Simulation summary

PBE+D3(BJ) predicts that InGaS2 (P-6m2, hexagonal) (-3% [0001] uniaxial strain) (remark: doubtful) has an ε_∞ (isotropic average) of 7.219 and a n_∞ (orientational average) of 2.687.
Stillinger-Weber (force field) predicts that CdHgSe2 (P-4m2, tetragonal) has an incompressibility of 53 GPa.